Simulation summary

low-density a-InGaZnO₄ (ρ = 5.24 g/cm³), Zn atom (bonded to 4 O; 2.98 Å from the defect) at an O vacancy holding one H (charge +1; as H on metal; the missing O was bonded to 1 Ga and 2 Zn; nearest metals Ga at 1.9 Å, Zn at 2.1 Å, Zn at 2.2 Å, Zn at 3.0 Å and Ga at 3.0 Å) / r2SCAN (remark: not checked against measurements; a learned potential made the glass; includes a lasting rearrangement of the glass; without the cell's charged background, about 0.2 eV higher per unit of positive charge; with the core hole its sign may differ) / initial-state Zn 1s binding-energy shift (relative to its element's mean in the defect-free film) -0.13 eV / initial-state Zn 1s binding-energy shift (relative to the same atom without the defect) -0.39 eV